Simulation summary

[HSE06 ΔSCF on r2SCAN geometries] IGZO [No. 10], Si-vacancy pair (Si_Ga–V_Zn), Ga and Zn ordered in rows, charge -1, atom: O with 2 Ga at 1.83 to 1.96 Å and 1 Zn at 1.91 Å, 2.1 Å from the defect (remark: such values missed their lab check): core-level O 1s binding-energy shift (relative to the same site in the perfect crystal) = -1.13 eV, core-level O 1s binding-energy shift (relative to the mean over O's sites in the perfect crystal) = -1.06 eV
[r2SCAN ΔSCF on r2SCAN+rVV10 geometries] α-cristobalite SiO2(101) with 4.9 Q³ silanols/nm², O atom (in Cl3H3HfO4Ta; bonded to H, Ta and Hf) of the adsorbed product of the step Ta-O-H* + HfCl4 → Ta-O-HfCl3* + HCl (earlier: TaCl5 binds at O-H and loses Cl as HCl, then H2O replaces the grafted group's Cl with OH, releasing HCl (four times)), θ = 0.61 nm⁻² (remark: not checked against measurements; the product may have lower forms): core-level O 1s binding-energy shift (relative to O bonded to 2 H in gaseous H2O) = -1.65 eV, initial-state part of the O 1s shift (relative to O bonded to 2 H in gaseous H2O) = 1.09 eV, final-state (screening) part of the O 1s shift (relative to O bonded to 2 H in gaseous H2O) = -2.74 eV